Computed values

According to DFT-PBEsol, polar orthorhombic (Pca21) HfO2 with Gd on 12.5% of the cation sites and Nb on 12.5% of the cation sites (stress-free, one quasi-random Hf24Gd4Nb4O64 cell, uniform polarization reversal with oxygen crossing the cation planes, through Pbcm) (remark: the same calculation in r2SCAN+rVV10 missed its lab check; real films switch at far lower fields) has an intrinsic E_c from the steepest slope of the path (forward) of 16.3 MV/cm and a theoretical intrinsic coercivity from the steepest slope of the polarization-reversal path, backward of 16.9 MV/cm. At the rev-vdW-DF2//r2SCAN+rVV10 level, the reaction SiH3(NiPr2) → SiH2(NiPr2)* + H* (SiH3(NiPr2) = (diisopropylamino)silane) at a full inhibitor layer of (dimethylamino)trimethylsilane (bound by SiMe3(NMe2) → SiC5H14N* + ½ H2; 2.0 per nm²), less one molecule per cell, on clean W(110) surface (1.48 nm² surface unit cell) (remark: not checked against measurements) shows a TS energy relative to separated reactants of -3.11 eV, a transition-state energy relative to the adsorbed state of 0.03 eV and a ΔE_rxn (separated reactants → adsorbed products) of -3.49 eV. According to HSE06 on r2SCAN geometries, an In atom (with a share of the trapped electrons; neighbours O at 2.10, 2.20, 2.23 and 2.45 Å; nearest metal In at 2.93 Å; 1.74 Å from the defect) at an O vacancy holding one H (charge -1; as H on metal; the missing O was bonded to 3 In; nearest metals In at 1.7 Å, In at 1.9 Å, In at 2.4 Å, Ga at 3.4 Å and In at 3.4 Å) in amorphous indium gallium oxide with an atomic In:Ga ratio of 1:1 (remark: such values missed their lab check, which had only other elements; a learned potential made the glass; metals trap two of the electrons, and in HSE06 such forms are almost never as stable as charge +1) has a C_Q(¹¹⁵In) of 314 MHz and an electric field gradient asymmetry parameter of 0.12. According to RPBE on r2SCAN+rVV10 geometries, a BaTiO₃(001) thin-film capacitor (polar tetragonal P4mm phase) with Co-terminated CoAl(001) electrodes at zero bias (short circuit) (TiO₂-terminated film of 17 cation planes, CoAl electrodes (CsCl structure) coherently strained to the film, sharp interfaces, monodomain) (remark: the same calculation in HSE06 missed its lab check; carriers spilled into the film in r2SCAN+rVV10, so barriers and fields reflect a pinned band edge, not the interface) has an E_C − E_F at the interface that the polarisation points away from of 0.46 eV, an electron Schottky barrier height with polarization pointing toward the interface of -0.14 eV, a hole Schottky barrier height with polarization pointing away from the interface of 1.43 eV and a p-type Schottky barrier with polarisation pointing towards the interface of 2.03 eV.